{"compound": "Ca₂BaPAs", "space_group": "P4mm, No. 99", "method": "HSE06@PBE", "calculated energy band gap [eV]": 2.25}